Computed values

An O atom (bonded to 3 In and 1 Zn; 3.23 Å from the defect) at an O vacancy (charge 0; the missing O was bonded to 2 In and 1 Zn; nearest metals In at 1.6 Å, In at 1.9 Å, Zn at 3.4 Å, Zn at 3.4 Å and Zn at 3.5 Å) in amorphous InGaZnO4 with a low mass density of 5.53 g cm⁻³ was studied in LAK on r2SCAN geometries (remark: such values missed their lab check; a learned potential made the glass), where its ¹⁷O quadrupole coupling constant (C_Q) equals -1.26 MHz.